Crystal; Symmetry; Functional; Average distance from the O site to its 6 nearest neighbors [Å]
Si4Se5O; C2/m; DFT-PBEsol; 2.467
SnGe4O5; C2/m; DFT-PBEsol; 2.342
monoclinic Ca₅O₄Se; #12; DFT-r2SCAN; 2.493
monoclinic Bi₈TeSe₃O₂; #6; r2SCAN+D3(BJ); 2.698
monoclinic Mg₆O₅Se; #12; DFT-HSE06; 2.201
monoclinic NaSbO₂; #15; DFT-PBEsol; 2.426